monoclinic Zn$_8$Te$_3$Se$_5$ (Cm) by rVV10 -> bulk modulus 28 GPa
orthorhombic Cu$_5$Pt$_3$ (Cmmm) by PET-MAD-S 1.6 (machine-learned potential) -> bulk modulus 176 GPa
orthorhombic PdFe$_3$ (Immm) by MACE-MPA-0 (machine-learned potential) -> bulk modulus 166 GPa
rhombohedral AgSr$_8$N$_4$ (R-3m) by PET-OMAD-S (machine-learned potential) -> bulk modulus 24 GPa
Ba4CuAgSi6 (Fmm2) by r²SCAN -> bulk modulus 57 GPa
monoclinic Sc$_3$SiSe$_2$ (C2/m), atomic ordering with C2/m symmetry by MACE-MPA-0 (machine-learned potential) -> bulk modulus 69 GPa
monoclinic GaCo$_4$Y$_4$ (C2/m) by PBEsol -> bulk modulus 93 GPa
Hg4SSeTe2 (I-4) by MACE-MPA-0 (machine-learned potential) -> bulk modulus 37 GPa
tetragonal SnAgPd$_2$ (P4/mmm) by PBEsol -> bulk modulus 152 GPa
tetragonal TiGeO$_4$ (I-4) by MACE-MPA-0 (machine-learned potential) -> bulk modulus 17 GPa
orthorhombic PdAu$_2$Ta (Pmmn) by PET-OMat-S (machine-learned potential) -> bulk modulus 188 GPa
tetragonal Ru$_2$Cr$_2$Ti$_2$ZrHf (P-4m2) by SevenNet-l3i5 (machine-learned potential) -> bulk modulus 174 GPa
tetragonal HfBaN$_2$ (P4/nmm) by PBEsol -> bulk modulus 115 GPa
NiPtGe4 (P21212) by MACE-MPA-0 (machine-learned potential) -> bulk modulus 111 GPa
Nb6FeSb2 (P-62m) by PBEsol -> bulk modulus 182 GPa
orthorhombic Au$_3$Cu$_2$Sb (Cmmm) by HSE06 -> bulk modulus 115 GPa